formula & case & theory & remark & estimated outward kinetic energy of the ejected O atom after a recoil of 13.44 eV [eV] & estimated outward kinetic energy of the ejected O atom after a recoil of 15.46 eV [eV] \\
\hline
fluorinated anatase TiO2(001), with 4.7 terminal F per nm² & recoil ejection of O from the surface, kick along the outward normal to the O atom, which has 3 O-Ti bonds to the surface and lies 1.90 Å below the highest atom, 1.28 nm² cell at 0 K & r2SCAN molecular dynamics & not checked against measurements & 0.24 & 3.40 \\